According to r²SCAN, ScTaN2 [P63/mmc] has a daylight transmittance at a film thickness of 200 nm of 0.0 %.